Within PBE, the (010) surface of monoclinic YInScAlN<sub>4</sub> (space group Cm) (8.8 Å thick) is found to have an ionization potential of 4.1 eV.

A neutral nitrogen-site vacancy (V<sub>N</sub>) (next to 2 Sc and 4 Ti) in cubic ScTi<sub>3</sub>N<sub>4</sub> (space group Pm-3m) (simulation box of 32 atoms) was studied in PBE, where its mean outward shift of the defect site's first shell of neighbours equals 0.085 Å and its largest shift of a host atom equals 0.123 Å.

The (111) surface of Rh (10.9 Å thick) was studied in r2SCAN, where its density of states within about 0.2 eV of the Fermi level equals 1.473 states/eV per atom.

Within PBEsol, Al substituting for Sn (site 2 of 2) in Sn2GeSiO8 (space group Pm) (12.5% Al) (remark: doubtful) is found to have a net spin moment of the cell of 0.001 μB and a largest spin moment on one atom of 0.000 μB.

Within revTPSS, orthorhombic Hf (space group Cmcm) is found to have a density of states within about 0.4 eV of the Fermi level of 0.895 states/eV per atom.

Within r2SCAN, In5AlAs6 (space group P1) is found to have a lattice constant a of 4.266 Å, a lattice constant b of 7.394 Å and a lattice constant c of 11.28 Å.

The (11-20) surface of trigonal Y<sub>2</sub>O<sub>2</sub>Se (space group P-3m1) (7.7 Å thick) was studied in PBE, where its electron affinity equals 2.3 eV.

rhombohedral ordered Cd<sub>0.75</sub>Zn<sub>0.25</sub>Te<sub>0.75</sub>Se<sub>0.25</sub> (space group R3m) was studied in PET-OMAD-S (machine-learned potential), where its volume equals 31 Å³/atom.